{"compound": "CaAlBO4", "space_group": "Pnma", "method": "G0W0@r²SCAN", "computed difference between the direct and fundamental G0W0 band gaps without excitonic effects [eV]": 0.29}
{"compound": "BeSO₄", "space_group": "I4̄, No. 82", "method": "G0W0@r²SCAN", "computed difference between the direct and fundamental G0W0 band gaps without excitonic effects [eV]": 0.22}
{"compound": "WZrK₂N₄", "space_group": "I4̄, No. 82", "method": "G0W0@r²SCAN", "computed difference between the direct and fundamental G0W0 band gaps without excitonic effects [eV]": 0.04}
{"compound": "Th₂YSiN₅", "space_group": "Pna2₁, No. 33", "method": "G0W0@r²SCAN", "computed difference between the direct and fundamental G0W0 band gaps without excitonic effects [eV]": 0.02}
{"compound": "K3Ho(PO4)2", "space_group": "P21/m", "method": "G0W0@r²SCAN", "remark": "4f levels left out", "computed difference between the direct and fundamental G0W0 band gaps without excitonic effects [eV]": 0.06}
{"compound": "ilmenite-type TiZnO₃", "method": "G0W0@r²SCAN", "computed difference between the direct and fundamental G0W0 band gaps without excitonic effects [eV]": 0.02}
{"compound": "BeLi₂H₄", "space_group": "P2₁/c, No. 14", "method": "G0W0@r²SCAN", "computed difference between the direct and fundamental G0W0 band gaps without excitonic effects [eV]": 0.00}
{"compound": "Rb2Se", "space_group": "P-62m", "method": "G0W0@r²SCAN", "computed difference between the direct and fundamental G0W0 band gaps without excitonic effects [eV]": 0.00}
{"compound": "LaNaO₂", "space_group": "I4₁/amd, No. 141", "method": "G0W0@r²SCAN", "computed difference between the direct and fundamental G0W0 band gaps without excitonic effects [eV]": 0.00}
{"compound": "MgSiF₆", "space_group": "P312, No. 149", "method": "G0W0@r²SCAN", "computed difference between the direct and fundamental G0W0 band gaps without excitonic effects [eV]": 0.18}
{"compound": "CaO", "method": "G0W0@r²SCAN", "computed difference between the direct and fundamental G0W0 band gaps without excitonic effects [eV]": 0.45}
{"compound": "trigonal YOF", "method": "G0W0@r²SCAN", "computed difference between the direct and fundamental G0W0 band gaps without excitonic effects [eV]": 0.00}